DFT results

We ran B2GP-PLYP-D3(BJ)//ωB97X-D3(BJ) on the gas-phase ion-pair formation e⁻ + InMeF2 → InMeF⁺ + F⁻ + e⁻ (remark: not checked against measurements) and found that its thermochemical threshold energy at 0 K is 8.54 eV.
When the gas-phase dissociative electron attachment e⁻ + SiMe3(SH) → SiMe2(SH) + CH3⁻ is calculated with CCSD(T)//ωB97X-D3(BJ) (remark: not checked against measurements), the thermochemical threshold energy at 0 K is 3.82 eV.
We ran CCSD(T)//ωB97X-D3(BJ) on the gas-phase EI fragmentation pathway CF3CH2CH3 + e⁻ → CH3CHCF3 + H⁺ + 2e⁻ (parent molecule: 1,1,1-trifluoropropane) and found that its thermochemical threshold energy at 0 K is 17.91 eV.
We ran B2GP-PLYP-D3(BJ)//ωB97X-D3(BJ) on the GeFCl⁺ + H + 2e⁻ channel in electron ionization of gaseous GeHFCl (remark: not checked against measurements) and found that its thermochemical threshold energy at 0 K is 11.79 eV.
We ran ωB97M-V//ωB97X-D3(BJ) on the gas-phase dissociative ionization e⁻ + norbornadiene → C7H7 (SMILES C1=CC2C=C[C]1C2) + H⁺ + 2 e⁻ (parent molecule: bicyclo[2.2.1]hepta-2,5-diene) and found that its thermochemical threshold energy at 0 K is 18.12 eV.
When the gas-phase dissociative ionization e⁻ + GeCl3(NHMe) → GeCl2(NHMe)⁺ + Cl + 2 e⁻ is calculated with B2GP-PLYP-D3(BJ)//ωB97X-D3(BJ) (remark: not checked against measurements), the thermochemical threshold energy at 0 K is 11.24 eV.
We ran ωB97M-V//ωB97X-D3(BJ) on the gas-phase dissociative electron attachment e⁻ + AlMe3(NHMe2) → AlMe2(NHMe2)⁻ + CH3 (remark: not checked against measurements) and found that its thermochemical threshold energy at 0 K is 3.53 eV.
We ran r2SCAN-D4//ωB97X-D3(BJ) on the gas-phase dissociative electron attachment e⁻ + SeH(iPr) → Se(iPr) + H⁻ (remark: not checked against measurements) and found that its thermochemical threshold energy at 0 K is 2.49 eV.
When the gas-phase dissociative ionization e⁻ + APTES → Si(OEt)3⁺ + NH2CH2CH2CH2 + 2 e⁻ (parent molecule: (3-aminopropyl)triethoxysilane) is calculated with PBE0-D3(BJ)//ωB97X-D3(BJ) (remark: not checked against measurements), the thermochemical threshold energy at 0 K is 9.74 eV.
When the gas-phase dissociative electron attachment e⁻ + SiH(NEt2)2 → SiH(NEt2)⁻ + NEt2 is calculated with PBE0-D3(BJ)//ωB97X-D3(BJ) (remark: not checked against measurements), the thermochemical threshold energy at 0 K is 2.01 eV.
When WO⁻ formation by electron attachment to gas-phase W(O)H with loss of a neutral hydrogen atom is calculated with ωB97M-V//ωB97X-D3(BJ) (remark: not checked against measurements), the thermochemical threshold energy at 0 K is 1.68 eV.
When the gas-phase dissociative ionization e⁻ + BMe(OH)2 → B(OH)2⁺ + CH3 + 2 e⁻ is calculated with PBE0-D3(BJ)//ωB97X-D3(BJ) (remark: not checked against measurements), the thermochemical threshold energy at 0 K is 11.22 eV.